Computed values

According to r2SCAN+rVV10, the band of the N-H stretch of weakly hydrogen-bonded NH bonded to three Al (one mode per cell) at the reacting site before the step O-H* + HfCl4 → O-HfCl3* + HCl on AlN(10-10) with OH and H coadsorbed one per site on all first-layer Al and N atoms respectively (0.9 nm² cell) (remark: rough for a hydrogen-bonded group) has an anharmonic vibrational frequency in the Morse approximation of 3171 1/cm.
At the r2SCAN+rVV10 level, the band of the N-H stretch of hydrogen-bonded NH2 bonded to Hf and Si (one mode per cell) at the reacting site before the step N-HfCl3* + NH3 → N-HfCl2(NH2)* + HCl (earlier: HfCl4 binds at N-H and loses Cl as HCl) on (0001) face of beta-Si3N4 carrying 6.0 NH2 sites and 6.0 NH sites per nm² (1.5 nm² cell) (remark: such values missed their lab check in r2SCAN+rVV10; rough for a hydrogen-bonded group) shows an anharmonic vibrational frequency in the Morse approximation of 3144 1/cm.
According to r2SCAN+rVV10, the band of the O-H stretch of weakly hydrogen-bonded OH bonded to Si (the higher in wavenumber of 2 such; 2 modes per cell) at the reacting site before the step O-H* + Hf(MeCp)2Me(OMe) → O-Hf(MeCp)2Me* + MeOH on α-cristobalite SiO2(101) with 4.9 single silanols per nm² (1.6 nm² cell) (remark: such values missed their lab check in r2SCAN+rVV10; rough for a hydrogen-bonded group) has an anharmonic vibrational frequency in the Morse approximation of 3582 1/cm.